YSc2Pd3 [P4/mmm, no. 123] by DFT-r2SCAN => electronic density of states near the Fermi level (within about 0.2 eV) 0.592 states/eV per atom, Drude ħω_p (rms average over x, y and z) 6.001 eV, basal-plane Drude plasma energy ħω_p 6.110 eV, bare c-axis plasma frequency ωp,c 5.777 eV, (ρλ)_avg over directions 9.246 10⁻¹⁶ Ω m², product of resistivity and electron mean free path in the ab plane 9.149 10⁻¹⁶ Ω m²
Mg2Hg4TeSe5 [Cm] by DFT-HSE06 => mean separation ⟨d⟩ between tellurium and its 4 closest neighbors 2.783 Å, mean separation ⟨d⟩ between selenium and its 4 closest neighbors 2.653 Å
ferroelectric LiNbO3 [R3c, no. 161], -2% biaxial strain in the (0001) plane by PET-OMat-S (machine-learned potential) => E(ε) − E(0) 5.695 meV per atom, mean in-plane normal stress in the tension-positive convention -4.358 GPa
SrMgCu [P4/nmm, no. 129] by DFT-HSE06 => calculated band gap Eg 0.0 eV
rutile-type ZrO2 by mTASK => calculated band gap Eg 5.2 eV; vs measured: ZrO2 (phase not stated): band gap = 5.8 eV
Pt7Al [Fm-3m, no. 225] by optB86b-vdW => formation energy from the elements -0.3 eV per atom
ZnGa2O4 [Imma, no. 74] by DFT-r2SCAN => unit-cell parameter a 5.811 Å, b-axis length 5.934 Å, c-axis lattice parameter 8.328 Å, mass per unit volume 6.218 g/cc, average nearest-neighbor distance 1.912 Å; vs measured: ZnGa2O4 (Fd-3m): density = 6.15 g/cm³
ordered Sr0.5Ca0.5I2 [Cmmm, no. 65] by DFT (LDA) => formation energy from the elements -2.0 eV per atom
Zr2CO [R-3m, no. 166], -0.5% uniaxial strain along [0001] by DFT-PBEsol => phonon contribution to the basal-plane electrical resistivity at 300 K 11.84 μΩ·cm, phonon contribution to the c-axis resistivity at 300 K 31.49 μΩ·cm, λe-ph 0.458, electron MFP at 300 K 7.894 nm
L12 NiPt3 [Pm-3m, no. 221] by DFT (LDA) (remark: doubtful) => DOS spin polarization near EF -38.62 %
ordered BBr0.5I2.5 [Pm, no. 6], at 6 GPa by PET-OMat-S+D3(BJ) (machine-learned potential) => V/N 27 Å3/atom
LiAlC [F-43m, no. 216] by DFT-PBEsol => bulk modulus 134 GPa
LaPdGa6 [P4/mmm, no. 123] by SevenNet-l3i5 (machine-learned potential) => V/N 20 Å3/atom
YFI2 [P63/mmc, no. 194] by rVV10 => hole conductivity effective mass (directional harmonic mean) 0.639 m₀, G_Hill 14.84 GPa, polycrystalline Young's modulus (Hill) 38.46 GPa, single-crystal elastic constant C11 82.54 GPa, single-crystal elastic constant C12 36.62 GPa
Co2ZnSn [Fm-3m, no. 225] by DFT-HSE06 (remark: doubtful) => V/N 15 Å3/atom
MoSbBi [I4/mmm, no. 139], +0.5% biaxial strain in the (001) plane by rVV10 => calculated band gap Eg 0.0 eV
Pb3Se4 [C2/m] by DFT-HSE06 => formation energy from the elements -0.3 eV per atom
Ti2VSn [P4/mmm, no. 123] by DFT-r2SCAN => product of resistivity and electron mean free path in the ab plane 14.05 10⁻¹⁶ Ω m², c-axis resistivity–mean free path product 11.14 10⁻¹⁶ Ω m²
NaLiAu2F8 [C2/m, no. 12], +2.4% biaxial strain in the (001) plane by SevenNet-0 (machine-learned potential) => lowest optical phonon frequency at Γ (imaginary shown as negative) -77.38 cm⁻¹
MgCaS2 [R-3m, no. 166] by SOGGA11-X => calculated smallest direct gap 6.631 eV
zincblende MgSe [F-43m, no. 216], at 1 GPa by GLLB-SC => calculated band gap Eg 5.1 eV; vs measured: MgSe (zincblende, F-43m) at ambient pressure: band gap = 4.0 eV
Cu2GaAlO4 [P-6m2, no. 187] by DFT-r2SCAN (remark: doubtful: two programs disagree under PBEsol) => hole conductivity effective mass (directional harmonic mean) 3.187 m₀
Hg2Zn4SeTe5 [P3m1, no. 156] by DFT-HSE06 => calculated smallest direct gap 0.506 eV
Ba2AgCu [R3m, no. 160], -3% biaxial strain in the (11-20) plane by DFT-HSE06 (remark: without LO-TO splitting) => highest optical phonon frequency at Γ 136 cm⁻¹